dititanium nitride (Ti2N) [P42/mnm], I hopping between interstitial positions | PBEsol on rescaled r2SCAN geometries (remark: not checked against measurements; the lowest interstitial has a host atom off its site, which may take a high barrier to reach; in the undisturbed crystal it would dissolve less, bind to vacancies more strongly and perhaps move faster; the small cell strains the interstitial, raising its energy; the small cell strains the saddle, raising its energy; reaching this path from the most stable site may cost more) | diffusion barrier along [001] without ZPE correction 0.48 eV | activation energy for migration parallel to [001] including r2SCAN zero-point energy 0.47 eV